Computed values

- 4H-CSi (space group P6_3mc, no. 186), niobium on the carbon site (Nb_C), 4H polytype, quasi-cubic (k) C site, charge +1, Nb relaxed off the site, no free-carrier scattering, 1e20 defects/cm³, averaged over directions: r²SCAN + T-matrix and Boltzmann transport (remark: this method missed its lab check on dopants that give free carriers; the defect's scattering is probably a little low) κL reduction at 300 K 69 %, added lattice thermal resistivity Δ(1/κL) at 300 K 5.2 m K/kW
- cubic diamond (C), fluorine at an interstitial site (F_i), charge +1, no free-carrier scattering, 1e20 defects/cm³: r²SCAN + T-matrix and Boltzmann transport (remark: this method missed its lab check on dopants that give free carriers; rough, as an atom is too loosely held to be harmonic) κL reduction at 300 K 62 %, added lattice thermal resistivity Δ(1/κL) at 300 K 0.70 m K/kW
- wurtzite AlN (space group P6_3mc, no. 186), sodium at an interstitial site (Na_i), charge +1, no free-carrier scattering, 1e20 defects/cm³, averaged over directions: r²SCAN + T-matrix and Boltzmann transport (remark: this method missed its lab check on dopants that give free carriers; the defect's scattering is probably a little low) κL reduction at 300 K 38 %, added lattice thermal resistivity Δ(1/κL) at 300 K 1.7 m K/kW
- zinc blende InP, magnesium at an interstitial site (Mg_i), charge +2, no free-carrier scattering, 1e20 defects/cm³: r²SCAN + T-matrix and Boltzmann transport (remark: this method missed its lab check on dopants that give free carriers; the defect's scattering is probably a little low) κL reduction at 300 K 52 %, added lattice thermal resistivity Δ(1/κL) at 300 K 17 m K/kW
- BN (space group F-43m, no. 216), magnesium on the boron site (Mg_B), charge -1, no free-carrier scattering, 1e20 defects/cm³: r²SCAN + T-matrix and Boltzmann transport (remark: this method missed its lab check on dopants that give free carriers; the defect's scattering is probably a little low) κL reduction at 300 K 53 %, added lattice thermal resistivity Δ(1/κL) at 300 K 1.4 m K/kW
- bixbyite In2O3 (space group Ia-3), Mg on In's site, C2-symmetric In site, charge -1, no free-carrier scattering, 1e20 defects/cm³: r²SCAN + T-matrix and Boltzmann transport (remark: this method missed its lab check on dopants that give free carriers; the defect's scattering is probably a little low) κL reduction at 300 K 5.2 %, added lattice thermal resistivity Δ(1/κL) at 300 K 4.1 m K/kW
- α-Ga2O3 (space group R-3c, no. 167), fluorine on the oxygen site (F_O), charge +1, no free-carrier scattering, 1e20 defects/cm³, averaged over directions: r²SCAN + T-matrix and Boltzmann transport (remark: this method missed its lab check on dopants that give free carriers; the defect's scattering is probably a little low) κL reduction at 300 K 3.1 %, added lattice thermal resistivity Δ(1/κL) at 300 K 2.0 m K/kW
- zinc blende Ge0.5Si0.5 (space group F-43m, no. 216), antimony on the silicon site (Sb_Si), ordered model, charge +1, no free-carrier scattering, 1e20 defects/cm³: PBEsol (partly with r²SCAN force constants) + T-matrix and Boltzmann transport (remark: the same calculation in r2SCAN missed its lab check on dopants that give free carriers; the real, disordered material conducts heat much less well) κL reduction at 300 K 55 %, added lattice thermal resistivity Δ(1/κL) at 300 K 11 m K/kW
- diamond cubic Si, nitrogen at an interstitial site (N_i), charge +1, no free-carrier scattering, 1e20 defects/cm³: HSE06 (partly with r²SCAN force constants) + T-matrix and Boltzmann transport (remark: the same calculation in r2SCAN missed its lab check on dopants that give free carriers; from a small supercell, whose images affect the defect strongly) κL reduction at 300 K 55 %, added lattice thermal resistivity Δ(1/κL) at 300 K 7.0 m K/kW
- beta-N4Si3 (space group P6_3/m, no. 176), hafnium on the silicon site (Hf_Si), neutral, 1e20 defects/cm³, averaged over directions: PBEsol (partly with r²SCAN force constants) + T-matrix and Boltzmann transport (remark: the same calculation in r2SCAN missed its lab check; this method makes the pure crystal's conductivity far too high; a defect's relative effect may be much too large) κL reduction at 300 K 71 %
- GaInO4Zn (space group R3m, no. 160), yttrium on the indium site (Y_In), ordered model, neutral, 1e20 defects/cm³, averaged over directions: r²SCAN + T-matrix and Boltzmann transport (remark: this method missed its lab check; the real, disordered material conducts heat much less well; probably a little high, from the phonon mesh) κL reduction at 300 K 2.5 %, added lattice thermal resistivity Δ(1/κL) at 300 K 1.0 m K/kW
- hexagonal InN, fluorine on the nitrogen site (F_N), charge +2, no free-carrier scattering, 1e20 defects/cm³, averaged over directions: r²SCAN + T-matrix and Boltzmann transport (remark: this method missed its lab check on dopants that give free carriers; the defect's scattering is probably a little low) κL reduction at 300 K 53 %, added lattice thermal resistivity Δ(1/κL) at 300 K 9.8 m K/kW